Computed values

Formula	Case	Functional	Remark	Ti-H distance at the transition state (a bond that the reaction forms) [Å]	C-H distance at the transition state (a bond that the reaction breaks) [Å]	Ti-N distance at the transition state (a bond that the reaction breaks) [Å]	Lower bound on the transition state's imaginary frequency [cm-1]
anatase TiO₂(001) ALD starting surface with 4.7 terminal hydroxyls (OH) per nm²	reaction O-Ti(NMe2)3* → O-TiH(NMe2)2* + MeN=CH2 (β-hydride elimination; following O-H* + Ti(NMe2)4 → O-Ti(NMe2)3* + HNMe2; the grafted Ti is bonded to one O of the surface), 1.28 nm² cell	r2SCAN+rVV10	the saddle may be that of another motion; the starting surface has a lower form	1.75	2.26	2.40	81